Calculated properties

β-Si<sub>3</sub>N<sub>4</sub>(0001) surface with 6.0 NH<sub>2</sub> and 6.0 NH groups per nm², C atom (in C5H4F3O2, which has no bond to the surface; bonded to 3 F and C) of reacted trifluoroacetylacetone (enol) (split into C5H4F3O2 (with no bond to the surface) and H (on N)), 0.67 nm⁻² coverage by r2SCAN ΔSCF on r2SCAN+rVV10 geometries (remark: not checked against measurements; other products may be lower) => initial-state part of the C 1s shift (relative to C bonded to 3 F and C in gaseous Htfac) -1.23 eV
CuAu-type InGaAs<sub>2</sub>, Re<sub>Ga</sub> center, overall spin moment 1 μB when the defect charge is +1, 0 μB when it is 0 by HISS (remark: such values missed their lab check) => emission bandwidth at 0 K for electron capture by a center of charge +1 0.10 eV, free-to-bound emission linewidth at 0 K (hole capture in charge state 0) 0.10 eV
amorphous In-Zn oxide (In:Zn = 1:2), O atom (bonded to 1 In and 3 Zn; 3.92 Å from the defect) at interstitial H (charge -1; as a hydroxyl; nearest metals Zn at 2.5 Å, Zn at 2.5 Å, In at 2.7 Å, In at 2.9 Å and Zn at 3.0 Å) by LAK on r2SCAN geometries (remark: such values missed their lab check; a learned potential made the glass; it may ionize in a larger cell; metals trap two of the electrons, and in HSE06 such forms are almost never as stable as charge +1; includes a lasting rearrangement of the glass; the sign means little, as η is near 1) => NQCC C_Q for ¹⁷O -2.71 MHz
CdTe (F-43m) with Sb on 3.12% of the Te sites (4.5×10²⁰ cm⁻³), periodic array of neutral dopants, at the undoped r2SCAN+rVV10 lattice, no spin-orbit coupling by TASK on r2SCAN geometries (remark: not checked against measurements) => unfolded spectral weight at the Fermi level 63 %, relative Sb weight in the band's Fermi-surface states 20 %, projected weight of the undoped band on the atom to be replaced, at the Fermi surface 2.6 %
aluminum- and hydrogen-doped HfO<sub>2</sub> in the nonpolar Pbcn o-phase (3.12% of cation sites and 1.56% of anion sites, respectively), relaxed lattice parameters and positions (zero stress), one Hf<sub>31</sub>AlO<sub>63</sub>H SQS, no configurational averaging by DFT (LDA) (remark: not checked against measurements) => smallest pseudocubic lattice constant 4.878 Å, intermediate pseudocubic lattice parameter 5.130 Å, largest pseudocubic lattice parameter 5.626 Å
4H-SiC (P63mc), O on C's site next to interstitial H, on the quasi-cubic site of C, net spin 0 μB at charge +1 and 1 μB at charge 0, in a metastable form at charge +1 by HISS => mass-weighted lattice relaxation ΔQ between the +1 and 0 charge states 1.37 amu^½ Å, peak atomic displacement for the +1/0 charge-state pair 0.29 Å
MgZn<sub>3</sub>Se<sub>4</sub> (P-43m, no. 215), La<sub>Zn</sub> center, atomically ordered alloy by HSE06 + a hydrogenic model with r2SCAN's band mass (remark: less sure for a partly filled d or f shell; the host's gap may be too narrow; this method missed its lab check) => charge-state transition level (0/+) referenced to the VBM 2.61 eV, charge-state transition level (0/+) under the CBM 0.03 eV
hafnium silicate (I4<sub>1</sub>/amd, no. 141), Va<sub>Hf</sub>-Ti<sub>Hf</sub> associate, charge -1, spin 1/2, about C1 symmetry, nucleus: Si with 4 O at 1.63 Å, 3.41 Å from the atom with the most spin by PBEsol on HSE06 geometries (remark: this charge is never the stable one; the isotropic part lacks core polarization) => Fermi-contact hyperfine coupling a for silicon-29 1.81 MHz, A<sub>dip</sub>(²⁹Si) (A∥ = A<sub>iso</sub> + 2A_dip) -0.28 MHz
interstitial H defect in the near-interface region of a SiO<sub>2</sub>/4H-SiC(1-100) stack, depth of 5.6 Å in amorphous SiO<sub>2</sub> from interface 2, 1 O neighbor(s) in charge state +1, 1 O neighbor(s) in charge state -1 by TASK (remark: one site in one model; one charge is only metastable; includes a wider rearrangement of the stack; its rebonding leaves an atom further out short of a bond; involves a charge that breaks a bond of the interface's own; the H stays a proton, with its electrons on the stack's own atoms; not converged with the cell's size; its depth differs with its charge; the same calculation in HSE06 missed its lab check) => (0/-1) charge transition level above the VBM of 4H-SiC -1.04 eV
the reaction Ru(PF3)5(g) + 15 CH3CH(CH3)OH(g) → Ru(s) + 15 CH3C(CH3)O(g) + 5 PH3(g) + 15 HF(g) by rev-vdW-DF2 (remark: this method missed its lab check, putting depositions too far uphill) => free energy of reaction, ΔG<sub>r</sub>, at 300 °C and a partial pressure of 1 bar for each gas -0.39 eV
alpha-germanium, Mn<sub>i</sub> center, at the measured lattice, charge +1, spin 2, about C3v symmetry, nucleus: Ge with 4 Ge at 2.43 to 2.53 Å and 1 Mn at 2.88 Å, 2.88 Å from the atom with the most spin, mean of 3 alike by PBEsol on HSE06 geometries (remark: the isotropic part lacks core polarization) => ⁷³Ge Fermi contact hyperfine interaction -1.49 MHz, anisotropic ⁷³Ge hyperfine coupling constant b (A∥ = a + 2b) 0.14 MHz
gas-phase ligand-exchange reaction BBr<sub>3</sub> + TiCl<sub>4</sub> → BBr<sub>2</sub>Cl + TiBrCl<sub>3</sub> by CCSD(T)//ωB97X-D3(BJ) (remark: not checked against measurements) => reaction enthalpy ΔH<sub>r</sub> (298 K) -11.5 kJ/mol
aqueous Ge(OH)-OGeOH + HCl reaction (Ge–O cleavage, GeO cluster model), 3 additional explicit water molecules, 1 M preassociated etchant, associative pathway by PBE0-D3(BJ)/SMD//B3LYP-D4 (remark: this method missed its lab check) => G<sub>rel</sub> of the 1st intermediate (adduct, T = 25 °C, referenced to separated reactants) -29.5 kJ/mol, G<sub>rel</sub> of the 2nd TS (H transfer, 25 °C, reference: reactants at infinite separation) -13.4 kJ/mol, relative free energy at 25 °C of the adduct formed as the second intermediate, with the sum of the isolated reactants set to zero -19.5 kJ/mol, ΔG‡ for H transfer via TS3 measured from the separated reactants at 25 °C -12.4 kJ/mol, Gibbs free energy change for forming the third intermediate (adduct) from the isolated reactants at 25 °C -22.1 kJ/mol, Gibbs energy of the fourth transition state relative to the separated reactants (Ge-Cl forms and Ge-O breaks, 25 °C) -3.5 kJ/mol
Si dangling bond (backed by two O and one Si) with added CH3 near the interface of SiO2 on Si(001) (model 2), depth in a-SiO<sub>2</sub> = 0.9 Å, relative to interface 1 by DFT-r2SCAN (remark: one site in one model; a nearby site is lower; a lower state of another sort isn't counted; the site was built around H, so may be tight; a lower structure may be missing; its depth differs with its charge; not checked against measurements) => CH<sub>3</sub>-radical binding energy (bound if >0), q = 0 before and after binding 3.43 eV
hydroxylated β-Ga<sub>2</sub>O<sub>3</sub>(010) at a terminal OH coverage of 5.8 nm⁻² and a bridging OH coverage of 5.8 nm⁻², C atom (in C2H5O; bonded to 2 H, O and C) of the adsorbed product of the step OH* + EtOH → OEt* + H2O, 0.73 nm⁻² coverage by r2SCAN ΔSCF on r2SCAN+rVV10 geometries (remark: not checked against measurements; the product may have lower forms) => C 1s core-electron binding-energy shift referenced to the C with 2 H, O and C neighbours in gas-phase EtOH -1.42 eV, initial-state part of the C 1s shift (relative to C bonded to 2 H, O and C in gaseous EtOH) 0.00 eV, final-state (screening) part of the C 1s shift (relative to C bonded to 2 H, O and C in gaseous EtOH) -1.42 eV
ZnF2(110), ligand transfer F* + GeCl4 → Cl* + GeFCl3, which hands Cl to a top Zn atom (originally bonded to 5 F), 1.65 nm² cell by ωB97M-V//r2SCAN+rVV10 (remark: not checked against measurements) => lowest bound-state energy found, referenced to the separated reactants -1.11 eV, ΔE<sub>r</sub> from the lowest-energy bound state found to the separated products 0.93 eV
non-crystalline In-Ga oxide of metal composition In:Ga = 3:1, O atom (bonded to 3 In and 1 Ga; 2.85 Å from the defect) at an O vacancy holding one H (charge -1; as H on metal; the missing O was bonded to 3 In and 1 Ga; nearest metals Ga at 1.7 Å, In at 1.9 Å, In at 2.4 Å, In at 2.5 Å and In at 3.6 Å) by HSE06 on r2SCAN geometries (remark: such values missed their lab check; a learned potential made the glass; it may ionize in a larger cell; metals trap two of the electrons, and in HSE06 such forms are almost never as stable as charge +1; the sign means little, as η is near 1) => NQCC C_Q for ¹⁷O -2.62 MHz
crystalline BP (F-43m) containing 6.25 C_B impurities per hundred B sites (2.7×10²¹ cm⁻³), periodic dopants in the neutral charge state, lattice vectors of the r2SCAN-relaxed undoped host, spin-orbit effects omitted by DFT-r2SCAN (remark: the same calculation in HSE06 missed its lab check) => theoretical bandgap shift of the undoped host with the same number of added electrons and a uniform compensating background -0.020 eV, electron optical effective mass (undoped host, same electron concentration, jellium background) 0.443 m₀, unscreened plasma energy ħω_p of the undoped host at the same electron density in jellium 2.89 eV
free-standing 6-cation-layer (10-11) slab of hexagonal P-3m1 La<sub>2</sub>O<sub>3</sub>, indices based on a 3.9 × 3.9 × 6.1 Å unit cell, 2×1 supercell, coverage of 3 HF per 55 Å² on each side by r2SCAN+rVV10 (remark: not checked against measurements) => average bond length in cation layer 1 from the surface (averaged over both surfaces) 2.446 Å, average bond length in cation layer 2 from the surface (averaged over both surfaces) 2.439 Å, average bond length in cation layer 3 from the surface (averaged over both surfaces) 2.449 Å
elementary step Co(CO)<sub>3</sub>(NO)* → Co(CO)<sub>2</sub>(NO)* + CO* on CoAl(110) (Al/Co termination) precovered with 4.4 H per nm², periodic surface cell of 0.91 square nanometres by RPBE//rev-vdW-DF2 => transition-state energy relative to the adsorbed reactant 0.08 eV, transition-state energy relative to the gas-phase reactant -1.02 eV, E<sub>TS</sub>(covered) − E<sub>TS</sub>(clean), both relative to the gas phase 0.07 eV
c-indium oxide, Ru<sub>In</sub> center, on In bonded to 6 O at 2.18 Å on average, magnetization 2 μB per cell at charge +1 and 1 μB per cell at charge 0 by DD-r2SCAN (remark: such values missed their lab check) => lattice relaxation energy in charge state +1, starting from the relaxed structure of charge state 0 0.77 eV, Huang–Rhys factor on the q = +1 potential energy surface, starting from the q = 0 structure 14, effective phonon frequency ħΩ for charge state +1 in the +1/0 configuration coordinate diagram 50 meV, lattice relaxation energy in charge state 0, starting from the relaxed structure of charge state +1 0.78 eV, Huang–Rhys factor on the q = 0 potential energy surface, starting from the q = +1 structure 15, effective phonon frequency ħΩ for charge state 0 in the +1/0 configuration coordinate diagram 48 meV
isolated Cs atom on free-standing monolayer 1H-MoS<sub>2</sub> with one Re-for-Mo substitution, at its most stable site by r2SCAN+rVV10 (remark: the spin state depends on the k-mesh) => Hirshfeld atomic spin moment, Cs 0.00 μB, net magnetic moment (spin) 0.0 μB
oxidation of the Ge-Ge bond in the Ge(GeH<sub>3</sub>)<sub>2</sub>(OH)-GeH<sub>3</sub> cluster (a model for germanium) by H<sub>2</sub>O<sub>2</sub> in the presence of NH<sub>3</sub> in aqueous medium, 1 mol dm⁻³ preassociated etchant, 3 further water molecules treated explicitly, oxidation in more than one elementary step by ωB97M-V/SMD//B3LYP-D4 (remark: this method missed its lab check; ωB97M-V's barriers for Ge and SiGe are far above those from measured etch rates) => gas-phase electronic contribution to ΔG‡ at 25 °C 58.3 kJ/mol, ΔΔG‡_solv (continuum model, 25 °C) -12.9 kJ/mol, zero-point correction to the Gibbs free energy barrier at 25 °C 4.6 kJ/mol, thermal enthalpy component of the free energy barrier at 25 °C -0.1 kJ/mol, −TΔ‡S (25 °C) 58.4 kJ/mol
the aqueous reaction S(O)2(OH)(OOH) + SiF2(OH)(CH2SiH3) → H2SO4 + SiF2(OH)(OCH2SiH3), undissociated molecules at 1 mol/L in pure water, no explicit solvent by r2SCAN-D4/SMD//B3LYP-D4 (remark: checked against only a few measurements) => G(products) − G(reactants) at 25 °C -307.6 kJ/mol